| Formula | Method | Minimum bond length from adsorbed-species phosphorus to surface copper [Å] | P–H bond distance in the adsorbate [Å] |
|---|---|---|---|
| PH adsorbed on Cu(111) | rev-vdW-DF2 | 2.20 | 1.43 |